{"formula": "CaFe2O4-type BaDy2O4", "case": "T = 600 K", "xc": "r2SCAN meta-GGA", "upper cut-off frequency enclosing 50% of the integrated spectral thermal conductivity κ(ω) for 100 nm grains [cm^-1]": 68, "upper cut-off frequency enclosing 90% of the integrated spectral thermal conductivity κ(ω) for 100 nm grains [cm^-1]": 145}
{"formula": "IrTe6I3", "sg": "R-3c", "case": "at 300 K", "xc": "r2SCAN+rVV10", "upper cut-off frequency enclosing 50% of the integrated spectral thermal conductivity κ(ω) for 100 nm grains [cm^-1]": 40, "upper cut-off frequency enclosing 90% of the integrated spectral thermal conductivity κ(ω) for 100 nm grains [cm^-1]": 105}
{"formula": "spinel cadmium indium oxide", "case": "T = 600 K", "xc": "r2SCAN meta-GGA", "upper cut-off frequency enclosing 50% of the integrated spectral thermal conductivity κ(ω) for 100 nm grains [cm^-1]": 63, "upper cut-off frequency enclosing 90% of the integrated spectral thermal conductivity κ(ω) for 100 nm grains [cm^-1]": 178}
{"formula": "SrVTeO6", "sg": "P-31c", "case": "at 300 K", "xc": "r2SCAN meta-GGA", "upper cut-off frequency enclosing 50% of the integrated spectral thermal conductivity κ(ω) for 100 nm grains [cm^-1]": 69, "upper cut-off frequency enclosing 90% of the integrated spectral thermal conductivity κ(ω) for 100 nm grains [cm^-1]": 203}
{"formula": "FrNiCoF6", "sg": "Imma", "case": "T = 300 K", "xc": "r2SCAN+U", "upper cut-off frequency enclosing 50% of the integrated spectral thermal conductivity κ(ω) for 100 nm grains [cm^-1]": 91, "upper cut-off frequency enclosing 90% of the integrated spectral thermal conductivity κ(ω) for 100 nm grains [cm^-1]": 312}
{"formula": "CoSnS", "sg": "P21/c", "case": "T = 600 K", "xc": "r2SCAN meta-GGA", "upper cut-off frequency enclosing 50% of the integrated spectral thermal conductivity κ(ω) for 100 nm grains [cm^-1]": 69, "upper cut-off frequency enclosing 90% of the integrated spectral thermal conductivity κ(ω) for 100 nm grains [cm^-1]": 140}
{"formula": "Ag2Ga2GeO6", "sg": "C2/m", "case": "T = 600 K", "xc": "r2SCAN meta-GGA", "upper cut-off frequency enclosing 50% of the integrated spectral thermal conductivity κ(ω) for 100 nm grains [cm^-1]": 97, "upper cut-off frequency enclosing 90% of the integrated spectral thermal conductivity κ(ω) for 100 nm grains [cm^-1]": 255}
{"formula": "CaCuGe2O6", "sg": "P21/c", "case": "T = 600 K", "xc": "r2SCAN meta-GGA", "upper cut-off frequency enclosing 50% of the integrated spectral thermal conductivity κ(ω) for 100 nm grains [cm^-1]": 71, "upper cut-off frequency enclosing 90% of the integrated spectral thermal conductivity κ(ω) for 100 nm grains [cm^-1]": 212}